Simulation summary

We ran r2SCAN+rVV10//rev-vdW-DF2 on adsorbed RuH(PF3) on Al-terminated RuAl(100) (remark: the same calculation in rev-vdW-DF2 missed its lab check) and found that its ΔE_form (ref. Ru(s), HF(g), PH3(g), H2(g)) is -2.55 eV. When interstitial H in rutile GeO2 (P42/mnm) (charge +1, Cs symmetry, local vibrational mode: the highest of 4, mainly a stretch of O-H) is calculated with RPBE at r2SCAN's lattice (remark: rough, as the stretch pulls hard on its neighbours), the mode frequency (harmonic) is 3129 1/cm. When V_O + N near the interface of a-SiO2 on a-InGaZnO4 (model 2) (in the amorphous InGaZnO4, 6.6 Å away from interface 1) is calculated with HSE06 (remark: one site in one model; this method missed its lab check), the A_iso(14N) of the atom with the highest spin population, q = +4 is 45.3 MHz. We ran scalar-relativistic r2SCAN on the niobium–silver neutral-atom pair in isolation (Φ = V/V_C, with V_C the bare-nucleus Coulomb repulsion, lowest electronic state found) (remark: not checked against measurements) and found that its screening function at r = 2.2 Å is -3.47e-05 and its screening function at r = 2.4 Å is -0.000105. We ran scalar-relativistic PBE0 on the indium–rhenium neutral-atom pair in isolation (lowest potential curve found, separated-atom asymptote set to zero) (remark: not checked against measurements) and found that its V(r = 0.9 Å) is 443.1 eV and its V(r = 1 Å) is 278.1 eV. We ran r2SCAN+rVV10 in VASP on adsorption of CF2 on bare hexagonal La2O3(0001) (molecular adsorbate, areal density 0.83 nm⁻²) (remark: not checked against measurements; at best metastable, as a reacted form is lower in r2SCAN+rVV10) and found that its adsorption energy E_ads (negative = exothermic) is -2.01 eV. We ran LDA on P42/nmc-phase ZrO2 whose cation sites are 6.25% Al and whose O sites are 1.56% vacant, the vacancies compensating the dopant (film constrained in plane to the (111) net of the polar phase, biaxially strained by +2%, own lowest-energy orientation, alloy modeled by one Zr30Al2O63 SQS) (remark: not checked against measurements; the tetragonal cell is distorted, and is tetragonal only on average) and found that its ⟨ε_∞⟩ is 5.37. We ran rev-vdW-DF2 on Al(CH3CH(CH2)CH3)3Br/Al3Sc(111) (Al/Sc termination) and found that its d_min(Br–Al), adsorbate Br to surface Al is 2.78 Å, its d_min(Br–Sc), adsorbate Br to surface Sc is 2.85 Å, its d_min(C–Sc), adsorbate C to surface Sc is 2.61 Å, its d_min(H–Sc), adsorbate H to surface Sc is 2.21 Å, its Al–Br bond length in the adsorbate is 2.69 Å and its max. Al-C bond length (adsorbate) is 2.04 Å. We ran HSE06 + Boltzmann transport with a constant mean free path on SrIn4 (C2/m) (r2SCAN structure, axes b < c < a) (remark: not checked against measurements) and found that its orbital magnetoresistance with the field perpendicular to the current (three-axis average, field × mean free path = 100 T nm) is 4.5 %, its orbital magnetoresistance with the field perpendicular to the current (three-axis average, field × mean free path = 1000 T nm) is 97 %, its orbital contribution to the longitudinal magnetoresistance at Bλ = 100 T nm, averaged over x, y and z is 2.2 % and its orbital contribution to the longitudinal magnetoresistance at Bλ = 1000 T nm, averaged over x, y and z is 37 %. We ran HISS + one-dimensional multiphonon theory with HSE06 coupling on substitutional F on the O site complexed with an O-site vacancy in monoclinic HfO2 (P2_1/c) (4-fold Hf-coordinated O site (mean distance 2.20 Å) and 3-fold Hf-coordinated O site (mean distance 2.08 Å), total magnetic moment 0 μB for q = +1 and 1 μB for q = 0) (remark: near or past the s-wave limit, so it only shows fast capture; such values missed their lab check badly, and real capture can be far faster) and found that its electron-capture cross section of the +1 charge state at room temperature, direct multiphonon process is 2.1e-13 cm². When Ti(CF3)Cl3 → TiCl3 + CF3 (gas phase) is calculated with r2SCAN-D4//ωB97X-D3(BJ) (remark: not checked against measurements), the D_0 is 2.11 eV. When the etch step (*N)2(*NH)SiF + HCl(g) + NH3(g) → (*N)2SiClF···*NH2 + NH3(g) (HCl adding across the Si-N back bond (to *NH), with NH3 as the proton's relay) on β-Si3N4(0001) (NH2: 6.0 nm⁻², NH: 6.0 nm⁻²) (supercell cross-section 1.50 nm²) is calculated with HSE06-D3(BJ)//r2SCAN+rVV10 with a CCSD(T) cluster correction (remark: not checked against measurements), the ΔE (separated reactants → separated products) is 0.91 eV, the E(adsorbed products) − E(separated reactants) is 0.52 eV and the desorption energy of the gas-phase product is 0.40 eV. When an ordered monolayer of the sulfonic acid C4H10O3S (R-SO3H → RSO3* + H*, R = butyl, H* on a surface anion) on clean anatase TiO2(101) surface is calculated with optB88-vdW on rev-vdW-DF2 geometries (remark: not checked against measurements; a small difference, which magnifies errors), the differential reaction energy per molecule from 2.58 to 3.45 molecules/nm² (negative = favorable) is -2.2 eV and the differential reaction energy per molecule from 3.45 to 5.17 molecules/nm² (negative = favorable) is -1.3 eV. When an O atom (bonded to 4 Ga; to 3 Ga without the defect; 3.82 Å from the defect) at interstitial H (charge -1; as a hydroxyl; nearest metals Ga at 2.4 Å, Ga at 2.4 Å, Ga at 2.5 Å, Ga at 2.8 Å and Ga at 3.2 Å) in Ga2O3 in the amorphous phase is calculated with LAK on r2SCAN geometries (remark: such values missed their lab check; a learned potential made the glass; metals trap two of the electrons, and in HSE06 such forms are almost never as stable as charge +1; includes a lasting rearrangement of the glass), the electric quadrupole coupling constant C_Q of the O-17 nucleus is 2.58 MHz. We ran r2SCAN on substitutional Pt on the Ga site in CuAu-I ordered GaInAs2 (spin-polarized, total moment 0 μB at charge state +1 and 1 μB at charge state 0) (remark: the spin is unsure; such barriers missed their lab check, and real ones can be far lower) and found that its electron capture barrier E_b (classical, CCD, initial charge state q = +1) is 0.07 eV, its Marcus activation energy for electron capture by the defect in charge state +1 is 0.09 eV and its Marcus barrier for valence-band hole capture by the 0 charge state is 0.01 eV. When an In atom (bonded to 6 O at 2.08 to 2.33 Å) (the higher in coupling of 2 such) in a-In–Ga–Zn–O with cation ratio In:Ga:Zn = 5:1:6 (non-defective cell, melt-quench realization 3) is calculated with r2SCAN (remark: such values missed their lab check, which had only other elements; a learned potential made the glass), the ¹¹⁵In quadrupole coupling C_Q (eQV_zz/h) is 178 MHz and the electric field gradient asymmetry parameter is 0.49. When polar orthorhombic (Pca21) Hf0.5Zr0.5O2 with La on 3.12% of the cation sites, Y on 3.12% of the cation sites and compensating vacancies on 1.56% of the O sites (stress-free, one quasi-random Hf15Zr15LaYO63 cell) is calculated with r2SCAN+rVV10, the mass density is 8.076 g/cm^3 and the effective polar optical phonon frequency is 300 1/cm. When the aluminum–phosphorus neutral-atom pair in isolation (collision treated classically, repulsive wall only, lowest state found, as a function of relative translational energy) is calculated with scalar-relativistic CCSD(T) (remark: not checked against measurements), the transport cross-section σ_tr at E = 100 eV is 2.73 Å², the transport cross-section σ_tr at E = 300 eV is 1.45 Å², the transport cross-section σ_tr at E = 1000 eV is 0.674 Å² and the transport cross-section σ_tr at E = 3000 eV is 0.267 Å². We ran r2SCAN+rVV10 on the band of the O-H stretch of hydrogen-bonded OH bonded to Si (one mode per cell) at the reacting site before the step O-H* + O-MoCl4* → (O)2MoCl3* + HCl (earlier: MoCl5 binds at O-H and loses Cl as HCl) on a-SiO2 (4.1 OH/nm²) (supercell cross-section 1.5 nm²) (remark: not checked against measurements; one small patch, and a learned potential made the glass) and found that its out-of-plane IR intensity per cell is 3.5 km/mol. We ran r2SCAN + transition-state theory on an O vacancy in amorphous InGaZnO4 (mean over samples) (remark: a learned potential made the glass; not checked against measurements) and found that its log10(D [cm²/s]) (q = +2, T = 100 °C) is -19.1, its log10(D [cm²/s]) (q = +2, T = 200 °C) is -15.4, its log10(D [cm²/s]) (q = +2, T = 300 °C) is -12.9 and its log10(D [cm²/s]) (q = +2, T = 400 °C) is -11.3. When WOCl4 adsorbed on a full inhibitor layer of butanethiol (bound by BuSH → C4H9* + S* + ½ H2; 2.7 per nm²), less one molecule per cell, on bare W(110) surface (1.48 nm² supercell, gas pressure 10 Pa) is calculated with transition-state theory on optB88-vdW//r2SCAN+rVV10 (remark: not checked against measurements; with estimated vibrations), the log10(θ) at adsorption-desorption equilibrium for the intact molecule, 400 °C, reactions ignored is 0.0. We ran B3LYP-D4/C-PCM on the second transition state in the aqueous cleavage of the B-O bond of B(OH)2-OSi(OH)3 (a cluster model of borosilicate glass) by water (helped by acetic acid) (3 further explicit waters, etchant at 1 mol/L, associative path; at this point: 2 H transfers) and found that its interatomic distance r(B-O) for the bond to the departing group is 1.559 Å and its magnitude of the unstable-mode frequency is 840 1/cm. We ran transition-state theory on rev-vdW-DF2//r2SCAN+rVV10 on the reaction HfCpCl3 → Hf(C5H5)Cl2* + Cl* (HfCpCl3 = trichloro(cyclopentadienyl)hafnium) at a full inhibitor layer of aniline (bound by aniline → C6H6N* + ½ H2; 5.4 per nm²), less one molecule per cell, on bare Cu(111) surface (1.48 nm² supercell, gas pressure 10 Pa) (remark: not checked against measurements; with estimated vibrations) and found that its Arrhenius activation energy for reaction from the adsorbed state (250 °C) is 2.19 eV, its log10 of the first-order rate constant for reaction of the adsorbed species, in s⁻¹, at 250 °C is -8.4, its log10 of the rate constant of the reverse reaction in s⁻¹ at 250 °C is -1.0 and its log10 of the forward turnover frequency in s⁻¹ at 250 °C, neglecting the reverse reaction is -18.1. We ran transition-state theory on rev-vdW-DF2//r2SCAN+rVV10 on the reaction Mo(PhEt)2 → C16H19Mo* + H* (by C-H scission; Mo(PhEt)2 = bis(ethylbenzene)molybdenum) at a full inhibitor layer of butylphosphonic acid (bound by BuPO3H2 → PC4H10O3* + ½ H2; 5.9 per nm²), less one molecule per cell, on bare Mo(110) (1.54 nm² cell, gas at 10 Pa) (remark: not checked against measurements; a structure isn't fully relaxed; from a constrained structure, not a true saddle; the final products' energy is unknown; the reference layer relaxed to a lower form; with estimated vibrations) and found that its log10 of net reaction events per site per second at 150 °C, disregarding competing reactions is -55.9, its log10 of net reaction events per site per second at 250 °C, disregarding competing reactions is -45.6 and its log10 of net reaction events per site per second at 350 °C, disregarding competing reactions is -38.6. When the electron-induced loss of a singly charged bromine cation from gas-phase AsHBr leaving neutral AsH and 2 free electrons is calculated with PBE0-D3(BJ)//ωB97X-D3(BJ) (remark: not checked against measurements), the E_th (thermochemical, 0 K) is 14.44 eV. When the helium–lithium neutral-atom pair in isolation (lowest potential curve found, separated-atom asymptote set to zero) is calculated with scalar-relativistic LDA (remark: not checked against measurements), the V(r = 2 Å) is 0.179 eV, the V(r = 2.2 Å) is 0.135 eV, the V(r = 2.4 Å) is 0.098 eV, the V(r = 2.6 Å) is 0.068 eV, the V(r = 2.8 Å) is 0.044 eV and the V(r = 3 Å) is 0.027 eV. When the reaction acac* → CH3CCHC(CH3)O* + O* on Si-terminated CoSi2(111) (acac: acetylacetonate) is calculated with harmonic transition-state theory on rev-vdW-DF2 (remark: this method missed its lab check on barriers), the decadic logarithm of the forward rate coefficient in s⁻¹ at 200 °C is 7.2, the decadic logarithm of the forward rate coefficient in s⁻¹ at 300 °C is 8.0, the decadic logarithm of the forward rate coefficient in s⁻¹ at 400 °C is 8.4 and the base-10 logarithm of the per-site reverse rate constant in s⁻¹ at 300 °C and unit coverages is 8.0. We ran RPBE on hcp-Ru STGB (10-12)[1-210] with Cu solute (Γ = 1/0.69 atoms/nm²) (remark: the same calculation in r2SCAN missed its lab check) and found that its energy change on moving the solute from a substitutional site in bulk Ru to the most stable segregation site is -0.49 eV. When gaseous AlH(NEt2) (name: (diethylamido)hydridoaluminium) is calculated with ωB97M-V without VV10//ωB97X-D3(BJ), the μ is 1.31 D. We ran RPBE//rev-vdW-DF2 on Co(iPr-dad) adsorbed on Co/Si-terminated CoSi(100) (iPr-dad: 1,4-diisopropyl-1,4-diazabutadiene) (remark: the same calculation in rev-vdW-DF2 missed its lab check) and found that its ΔE_form (ref. Co(s), CH4(g), NH3(g), H2(g)) is 9.22 eV. When the gas-phase dissociative ionization e⁻ + ZrCl(OMe)2 → ZrCl(OMe) + OCH3⁺ (rearranged) + 2 e⁻ is calculated with B2GP-PLYP-D3(BJ)//ωB97X-D3(BJ) (remark: not checked against measurements; a ground state's spin is unsure), the E_th (thermochemical, 0 K) is 12.49 eV. We ran HSE06 ΔSCF on r2SCAN+rVV10 geometries on a Cl atom (bonded to In) of intact adsorbed InCl3 on bare Si(100), with buckled dimers (p(2×2)) (coverage 0.85 per nm²) (remark: its lab check passed, but had no case like this; partly dissociated, with a bond stretched by over 18%; at best metastable, as a reacted form is lower; a charge-transfer final state, so the main line may lie higher) and found that its Cl 2p3/2 BE (vs. E_vac of the adsorbate-free surface, one-point calibration to experiment) is 202.88 eV.